## FePbO3 [R-3], two-dimensional structure, 1 layer
TASK results
electron work function: 3.98 eV

## Hf4C3 [R-3m], (10-11) slab, 14.1 Å film
r2SCAN meta-GGA results
electron work function: 4.32 eV

## Hf5Bi4 [I4/m], (001) slab, 5.7 Å film
HSE06 hybrid DFT results
electron work function: 4.33 eV

## platinum disulfide [Fd-3m], (001) slab, 5.0 Å film
HLE17 results
electron work function: 7.02 eV

## Pd2AgSb, film, in (110) orientation,, about 9 Å thick (on the ordered crystal's own axes), with Cu for the outermost Ag
r2SCAN meta-GGA results
electron work function: 4.71 eV

## BaPdIn [C2/m], (001) slab, 11.4 Å film
r²SCAN+rVV10 results
electron work function: 2.28 eV

## B2 BeCu, (110) slab, 9.4 Å film
TM results
electron work function: 5.21 eV

## Ta3WMo [C2/m], (010) slab, 9.1 Å film
DFT (PBEsol) results
electron work function: 4.77 eV

## HfZr2S3Se3, point defect Cl_S in a sheet, 1 in 12
SG4 results
remark: doubtful
electron work function: 4.90 eV

## BaRhPtIn2 [P4/nmm], (100) slab, 7.0 Å film
DFT (PBEsol) results
electron work function: 3.65 eV

## Ti4SiC2S [P-6m2], (11-20) slab, 4.6 Å film
HSEsol results
electron work function: 3.67 eV

## PtBiSb [P213], (001) slab, 6.6 Å film
DFT-LDA results
electron work function: 4.57 eV

## Mg2Sc6O [Fm-3m], (111) slab, 15.6 Å film
DFT (PBEsol) results
electron work function: 3.87 eV

## CaTi2Ga4 [I4/mmm], (100) surface, 3.4 Å film
DFT-LDA results
electron work function: 4.60 eV

## Ga3TeSeS, Cd substituting for Ga (next to 1 Ga and 3 Se) in a sheet, 1 in 18
OFR2 results
remark: doubtful
electron work function: 5.27 eV

## Ca4Ga2Al [R-3m], (10-11) slab, 8.7 Å film
MS0 results
electron work function: 2.78 eV